{"compound": "tetragonal Cr3Ga2Mn", "space_group": "P4/mmm", "method": "DFT (r2SCAN)", "calculated energy band gap [eV]": 0.00}
{"compound": "orthorhombic CoSc2Zr", "space_group": "Pnma", "system": "(210) surface, no spin", "method": "DFT (PBEsol)", "work function Φ [eV]": 3.28}
{"compound": "tetragonal Pt8V", "space_group": "I4/mmm", "method": "DFT (r2SCAN)", "shear modulus [GPa]": 88, "E-modulus [GPa]": 239}
{"compound": "monoclinic Ag2S3SiTeZn", "space_group": "Cm", "method": "DFT (r2SCAN)", "mean atomic volume [Å^3/atom]": 22.7}
{"compound": "orthorhombic Cu2In2S5Zn", "space_group": "C2221", "system": "(111) surface", "method": "DFT (r2SCAN)", "remark": "may be polar", "surface energy [J m-2]": 0.59}
{"compound": "tetragonal SiTi2", "space_group": "I4/mcm", "system": "(111) surface", "method": "DFT (PBEsol)", "work function Φ [eV]": 3.97}
{"compound": "tetragonal BaTe3", "space_group": "P-421m", "system": "gap: HSE06, wavelength: 589, thickness: 500", "method": "r2SCAN with independent particles and HSE06's gap, at long wavelengths", "independent-particle refractive index in the long-wavelength limit": 3.22, "long-wavelength birefringence in the independent-particle approximation": 0.073}
{"compound": "tetragonal CdI2", "space_group": "I-42d", "method": "r2SCAN+rVV10", "net spin moment [μ_B/atom]": 0.00}
{"compound": "MgAl2GeN4", "space_group": "I-42m", "method": "r2SCAN+rVV10", "E_f [eV per atom]": -1.20}
{"compound": "InGaAsP", "space_group": "R3m", "method": "DFT (r2SCAN)", "incompressibility [GPa]": 70}
{"compound": "triclinic MnO32S7Te8", "space_group": "P1", "method": "hybrid DFT (HSE06)", "calculated Eg (direct) [eV]": 2.04}
{"compound": "rhombohedral ordered Hg0.5Zn0.5S", "space_group": "R3m", "method": "hybrid DFT (HSE06)", "calculated Eg (direct) [eV]": 1.42, "calculated SOC-corrected band gap [eV]": 1.41}
{"compound": "tetragonal AlFe3Si2", "space_group": "P4/mmm", "method": "DFT (r2SCAN)", "mean atomic volume [Å^3/atom]": 10.5}
{"compound": "tetragonal GeMgP2", "space_group": "I-42d", "method": "a fit to the RPA's screening (on r2SCAN's bands)", "reciprocal screening length [Å⁻¹]": 1.19}
{"compound": "rhombohedral B9MgN", "space_group": "R-3m", "system": "substitutional cobalt impurity at the boron site", "method": "the study of a defect (r2SCAN, against HSE06's band edges)", "defect formation energy E_f (EF at midgap, most favorable chemical potentials) [eV]": 3.90, "mid-gap defect formation energy minimised over sites and allowed chemical potentials [eV]": 3.90}
{"compound": "cubic LiNi4Sb12", "space_group": "Im-3", "method": "r2SCAN+rVV10", "E_f [eV per atom]": -0.15}
{"compound": "Nb2SnC MAX phase", "space_group": "P63/mmc", "method": "DFT (r2SCAN)", "E_f [eV per atom]": -0.49}
{"compound": "Ho2CuGe4O12", "space_group": "P-1", "method": "a search for surface states (r2SCAN+rVV10)", "remark": "may differ on a face or cut of like energy; 4f levels left out", "calculated intrusion of empty surface bands into the bulk gap [eV]": 0.12, "calculated extent of occupied surface states into the band gap [eV]": 0.00, "calculated combined extension of occupied and unoccupied surface states into the gap [eV]": 0.12}
{"compound": "trigonal InLaO6Te", "space_group": "P-31c", "method": "DFT (r2SCAN)", "incompressibility [GPa]": 133}
{"compound": "orthorhombic Cd2GaLiS4", "space_group": "Pmn21", "method": "hybrid DFT (HSE06)", "calculated energy band gap [eV]": 3.16}
{"compound": "hexagonal La2O3", "method": "r2SCAN+rVV10", "net spin moment [μ_B/atom]": 0.00}
{"compound": "cubic Cu2HfIn", "space_group": "Fm-3m", "method": "DFT (r2SCAN)", "D_calc [g/cm³]": 10.91, "energy relative to the most stable decomposition products [meV/atom]": -9, "cohesive energy Ec [eV per atom]": 4.35, "electronic DOS g(EF) [per eV per atom]": 0.30}
{"compound": "monoclinic InS6Sc3", "space_group": "C2/c", "method": "r2SCAN+rVV10", "net spin moment [μ_B/atom]": 0.00}
{"compound": "pyrite-type MgTe2", "method": "hybrid DFT (HSE06)", "calculated energy band gap [eV]": 1.87}
{"compound": "Ta", "space_group": "Im-3m", "method": "DFT (r2SCAN)", "Wulff-averaged surface energy [J m-2]": 2.663, "Wulff area fraction of the main facet family [%]": 55, "flatness of the Wulff construction": 1, "crystal elongation from the Wulff construction": 1, "sphericity of the Wulff shape": 0.97, "5 nm particle formation energy [eV per atom]": 0.372, "experimental value": "mean surface energy = 2.5 J/m² (solid at melting point)"}
{"compound": "orthorhombic Cu2I3Rb", "space_group": "Pnma", "method": "DFT (r2SCAN)", "mean atomic volume [Å^3/atom]": 34.6}
{"compound": "rhombohedral C4NbTi3", "space_group": "R-3m", "system": "(01-18) surface", "method": "DFT (r2SCAN)", "surface energy [J m-2]": 1.63}
{"compound": "monoclinic FeLa28Pd11", "space_group": "Cm", "method": "DFT (r2SCAN)", "mean atomic volume [Å^3/atom]": 30.8}
{"compound": "cubic Al16Pd7Ti6", "space_group": "Fm-3m", "method": "DFT (r2SCAN)", "average energy of a set of vacancies [eV]": 1.21}
{"compound": "NZP-type As3KO12Zr2", "method": "r2SCAN+rVV10", "mean atomic volume [Å^3/atom]": 16.3}
{"compound": "rhombohedral C2TiV", "space_group": "R-3m", "method": "DFT (r2SCAN)", "crystal elongation from the Wulff construction": 1, "flatness of the Wulff construction": 1, "Wulff area fraction of the main facet family [%]": 100, "Wulff-averaged surface energy [J m-2]": 1.52, "5 nm particle formation energy [eV per atom]": -0.635, "sphericity of the Wulff shape": 0.81}
{"compound": "cubic KO3Ta", "method": "HSEsol, of the electrons alone, at long wavelengths", "index of refraction": 2.136, "birefringence": 0.000, "experimental value": "refractive index = 2.24 (cubic perovskite, single crystal, paraelectric phase)"}